Computed values

According to DFT (r2SCAN), In₃Pd₃Mg₂ (P6₃/mcm) has a width of hyperbolic range of 0.00 eV and a mean interband ε2 from 800 to 2500 nm of 43.